| compound | space group | functional | result |
|---|---|---|---|
| tetragonal Sc3MgAl12 | P4/mmm | r2SCAN | mean interband ε″ (800–2500 nm) 33 |
| orthorhombic NbIrB3 | Cmcm | r2SCAN | Nb 4d electron count per atom (filled states) 4.1; barycentre of the filled part of the Nb 4d band referenced to the Fermi energy -4.54 eV; Ir 5d electron count per atom (filled states) 7.7; barycentre of the filled part of the Ir 5d band referenced to the Fermi energy -4.35 eV; B 2p electron count per atom (filled states) 2.5; barycentre of the filled part of the B 2p band referenced to the Fermi energy -6.39 eV |
| monoclinic LaPSe4 | P2_1/m | r²SCAN+rVV10 | m_e* 0.82 m_0 |
| CeRh6Si4 | P-6m2 | r2SCAN | shortest Rh–Si bond length 2.40 Å; shortest Ce–Rh bond length 3.06 Å |
| monoclinic PdC6N2H18Cl2 | C2/m | r²SCAN+rVV10 shifted to the HSE06 gap | refractive index at 35° from [001] at a wavelength of 589 nm 1.63; refractive index for 589 nm light polarised at an angle of 32° to the a-axis 1.71; RI at 589 nm (along b) 1.75 |
| monoclinic Ba3Zn2As2P2 | C2/m | r²SCAN+rVV10 | ε′(633 nm) 15; ε_2 at 633 nm 3.5 |
| monoclinic SrPtSn2 | P2_1/m | r2SCAN | unscreened plasma frequency 4.36 eV; v_F,rms 6.98 ×10⁵ m/s; ρλ 18.9 ×10⁻¹⁶ Ω m²; lowest plasma frequency ω_p 3.36 eV; largest principal plasma frequency 5.03 eV; product of resistivity and electron mean free path along the most favourable axis 14.2 ×10⁻¹⁶ Ω m² |
| monoclinic Ga4O3(BO3)2 | C2/m | r²SCAN shifted to the HSE06 gap | refractive index for 589 nm light polarised at an angle of 14° to the a-axis 1.66; refractive index at 58° from [001] at a wavelength of 589 nm 1.68; RI at 589 nm (along b) 1.72 |